Simulation summary

Task: estimate the r2SCAN meta-GGA result for the nitrogen-hydrogen pair (N_{i}–H_{i}) in 4H-carborundum (4H polytype, charge 0, Cs symmetry, local vibrational mode: the 3rd highest of 8, mainly a stretch of C-N).
Answer: Δω_harm (¹⁴N → ¹⁵N at the defect N) -21.0 cm⁻¹ and ¹²C→¹³C isotope shift of the harmonic frequency for one C atom 1.09 Å from the defect's H -23.8 cm⁻¹